Computed values

## junction of two C11b-phase MoSi2(110) electrodes with interfacial Cl at an areal density of 7.1 atoms nm⁻², listed from the bottom up, close-packed rows parallel
DFT-r2SCAN results
remark: an idealized interface
net charge per unit area of the Cl from Bader analysis: -4.8 e/nm²

## CH3OH(ads) on NiAl(110) with Al/Ni termination
optB88-vdW//rev-vdW-DF2 results
remark: the same calculation in rev-vdW-DF2 missed its lab check on binding energies
harmonic Gibbs free energy of adsorption at 10 Pa and 200 °C: 0.41 eV
harmonic Gibbs free energy of adsorption at 10 Pa and 300 °C: 0.64 eV
harmonic Gibbs free energy of adsorption at 10 Pa and 400 °C: 0.87 eV

## aqueous reaction Ti(OH)3-OSi(OH)3 + HCl (Ti–O cleavage, Ti silicate cluster model), 3 further explicit waters, etchant at 1 mol/L, its parts already together, a path on which the metal first binds the new group
B3LYP-D4/C-PCM results
remark: this method missed its lab check; the metal has fewer neighbors than in many solids, so may react far more easily than its film; the metal may hold too few waters; ωB97M-V's barriers on metals are below measured ones; forms with a further bridge, which can be much lower, were left out
ΔG at 25 °C from the lower to the upper of the two points defining the ωB97M-V barrier: 39.6 kJ/mol

## gas-phase oxidative addition Ir(EtCp) + H2O → IrH(EtCp)(OH)
ωB97X-D3(BJ) results
Hirshfeld partial charge on the Ir atom of the first reactant: 0.04 e
r(O-H) for the reacting bond of reactant 2: 0.96 Å
O–H Mayer bond order in the second reactant (reacting bond): 1.00
Hirshfeld charge on O in the second reactant: -0.33 e

## H2S on the 0.5 ML threefold-O (2×1) precovered W(110) surface, coverage 0.88 per nm², reacted: split into SH (on W) and H (on W), 1 S-H bond opened
r2SCAN+rVV10 results
remark: not checked against measurements; other products may be lower
adsorption energy of the reacted state relative to the gas-phase molecule (negative if exothermic): -2.11 eV

## gas-phase dissociative attachment (e + Pt(OAc)2 → OAc⁻ + Pt(OAc))
PBE0-D3(BJ)//ωB97X-D3(BJ) results
remark: not checked against measurements
E_th (thermochemical, 0 K): 1.65 eV

## cyclo[C(CHCH2)CHCHCHCH]_ad + O_ad → cyclo[C(CHCH)CHCHCHCH]_ad + OH_ad on the (211) surface of Ir
r2SCAN+rVV10//rev-vdW-DF2 results
remark: not checked against measurements
ΔE_rxn (species adsorbed separately): 0.30 eV

## CH2CN(ads) on TiN(100) with N/Ti termination
rev-vdW-DF2 results
net QTAIM charge on the adsorbate: -0.66 e
adsorbate-induced work function change, one adsorbate per 1.07 nm²: 0.46 eV
highest harmonic vibrational frequency of the adsorbate: 3057 cm⁻¹

## bare RuAl(110), surface Al atom (bonded to 6 Ru and 3 Al, and to F of the adsorbate; 0.1 Å above the adsorbate-free surface's top heavy atom) beside intact adsorbed TaF5, coverage 1.00 per nm²
PBEsol ΔSCF on r2SCAN+rVV10 geometries results
remark: its lab check passed, but had no case like this; its calibration, in a metal, may not carry over
BE(Al 2p3/2) relative to the Fermi edge with single-line experimental calibration: 72.39 eV

## rutile TiO2 with 1 Al for Ti and 1 Ta for Ti in 8 formula units, lowest arrangement found, (101) film clamped to the lattice of RuO2, space group P1
r2SCAN+rVV10 results
remark: not checked against measurements; for one orientation of the dopants
mean bond distance around Ti: 1.944 Å
shortest Ti bond length: 1.846 Å
Ti effective coordination number: 5.9
maximum deviation of titanium from its ideal crystallographic position: 0.15 Å
mean bond distance around Al: 1.910 Å
shortest Al bond length: 1.883 Å

## bond cleavage in MoO(NH)(OH)Cl* yielding Mo(NH)(OH)Cl* and O* on the Mo/N-terminated (001) facet of β-phase Mo2N
RPBE//rev-vdW-DF2 results
remark: the program warned about an electronic state
activation energy from the adsorbed reactant: 1.30 eV

## amorphous In-Ga-Zn oxide (In:Ga:Zn = 2:1:3), Zn atom (bonded to 4 O at 1.90 to 2.06 Å), defect-free, quenched sample 2
DFT-r2SCAN results
remark: such values missed their lab check; a learned potential made the glass
⁶⁷Zn C_Q: -22.0 MHz
quadrupole asymmetry parameter η: 0.81

## HfO2-covered Ge(001), model's 2 Ge atoms bonded to two Ge, one H and one O in the Ge in a stack
PBEsol on HSE06 geometries results
remark: atoms' shifts narrowly missed their lab check; one small model of the interface
average initial-state Ge 2p core-level shift relative to the mean binding energy inside the germanium: 0.17 eV
initial-state Ge 2p XPS shift (minimum, referenced to the average peak position inside the Ge): 0.05 eV
highest Ge 2p binding energy shift in the initial-state approximation, referenced to the average inside the germanium: 0.28 eV

## H interstitial in amorphous In-Ga-Zn-O (In:Ga:Zn = 1:1:2), 162-atom sample no. 7
HISS + transition-state theory with r2SCAN prefactors results
remark: a learned potential made the glass; the activation energy is too high, to judge by measurements; corrected for the glass's own relaxation
diffusion activation energy of the defect (charge state +1, 100–400 °C): 1.21 eV
log10 of the Arrhenius prefactor of the diffusivity in cm²/s for charge +1 between 100 and 400 °C: -1.3

## the reaction Al(CH3)2* + ScI3* → Al(CH3)2I* + ScI2* on Al/Sc-terminated Al3Sc(111)
r2SCAN+rVV10//rev-vdW-DF2 results
remark: the same calculation in rev-vdW-DF2 missed its lab check; the saddle is only one stage's, and another may be higher; the barrier may be too low, as DFT didn't follow the whole path; DFT didn't follow the whole path; the top lies below the separated reactants or products
E_a relative to separately adsorbed reactants: 0.51 eV

## the gas-phase reaction SiH3(OiPr) → SiH2(OiPr) + H
a collision-limit estimate on PBE0-D3(BJ) results
remark: not checked against measurements
upper-limit estimate of log10(k_∞ / s⁻¹) at T = 200 °C: -23.5
upper-limit estimate of log10(k_∞ / s⁻¹) at T = 300 °C: -16.4
upper-limit estimate of log10(k_∞ / s⁻¹) at T = 400 °C: -11.5

## Pd on Se's site in free-standing monolayer PdSe2 (pentagonal)
r2SCAN+rVV10 results
remark: not checked against measurements
formation energy when neutral (from fcc Pd and solid Se): 2.13 eV
energy of formation when neutral, selenium-rich environment: 2.64 eV
energy of formation when neutral, palladium-rich environment: 1.88 eV

## interstitial O in amorphous In-Ga-Zn oxide (In:Ga:Zn = 1:2:1), at a site where it rests at charge 0 as a peroxide ion, with O bonded to In at 2.14 Å, In at 2.20 Å, and O bonded to Zn at 2.01 Å, Zn at 2.21 Å, In at 2.25 Å, Fermi level at the conduction band minimum, against ½O2
DFT-HSE06 results
remark: a learned potential made the glass; not checked against measurements, and a related check on crystals missed; a single hole may be bound too weakly; one site in one model
formation energy in charge state -1: 0.46 eV

## formation of C2H2* and H* from adsorbed CH2CH on (010)-oriented ScSi with Sc/Si surface termination (Miller indices for c < a < b)
harmonic transition-state theory on rev-vdW-DF2 results
remark: this method missed its lab check on barriers; the program warned about an electronic state
log10 of the reverse rate coefficient in s⁻¹ per surface site at 300 °C, for unit coverages of the reacting species: 4.3

## Rh (space group Fm-3m), (111) surface, unreconstructed
DFT-PBEsol results
remark: not checked against measurements
surface energy γ: 2.44 J/m^2

## tetragonal NbP (space group #109), free-standing [110] nanowire (d = 0.93 nm), 20 atoms per repeat, as Nb10P10, 300 K, current along the wire
RPBE on rescaled r2SCAN geometries results
remark: not checked against measurements; partly reconstructed from the ideal cut; functionals differ widely on its moments; the k-mesh may miscount a channel
Sharvin conductance: 4.85 G₀
ballistic conductance per unit cross-sectional area: 0.548 ×10¹⁵ S/m²
ballistic conductance per unit area relative to bulk: 8.01
bulk-normalized conductivity (CRTA, same τ as bulk): 4.17

## crystalline HfF4 (space group C2/c), etch reaction HfF4(s) + 3 C2H6(g) → HfF(C2H5)3(g) + 3 HF(g)
RPBE//r2SCAN+rVV10 results
remark: only r2SCAN+rVV10 has a lab check's verdict
total reaction energy per atom removed: 7.96 eV

## amorphous MoO3 with 4.1 OH/nm² (model of the native oxide on Mo), MoCl5 adsorbed on a full inhibitor layer of 3-hexyne (bound by hexyne + H* → C6H11*; 2.7 per nm²), 1.46 nm² cell
transition-state theory on rev-vdW-DF2//r2SCAN+rVV10 results
remark: not checked against measurements; one patch of a glass that a learned potential made; with estimated vibrations
lg(k_des/s⁻¹), molecular desorption, T = 250 °C: 13.0

## gaseous AsH2(NEtMe), name: (ethylmethylamino)arsine
r2SCAN-D4//ωB97X-D3(BJ) results
remark: not checked against measurements
vertical ionization energy: 8.09 eV